crystal & symmetry & functional & calculated band gap [eV] & lab value \\
\hline
Se & R-3, rhombohedral & DD-r2SCANH with spin-orbit coupling & 2.00 & band gap = 1.9 eV (rhombohedral (Se6 rings)) \\
Mn2CoB2 & Cmmm, orthorhombic & r²SCAN & 0.00 & - \\